Computed values

Crystal & Symmetry & Case & Functional & Formation energy E$_{f}$ [eV] \\
\hline
NbBa$_{2}$O$_{4}$ & I4/mmm, no. 139 & neutral O vacancy (V$_{\mathrm{O}}$), O-rich limit & r2SCAN & 6.3 \\
Ga$_{3}$Au$_{6}$Sr$_{2}$ & R$\bar{3}$c, no. 167 & neutral Ga vacancy (V$_{\mathrm{Ga}}$), Ga-rich limit & r2SCAN & 1.2 \\
Rh2InTe & P21/c & neutral In vacancy, In-rich & r2SCAN & 3.2 \\
NbZr$_{4}$C$_{5}$ & R$\bar{3}$m, no. 166 & neutral C vacancy (V$_{\mathrm{C}}$), C-rich limit & r2SCAN & 0.5 \\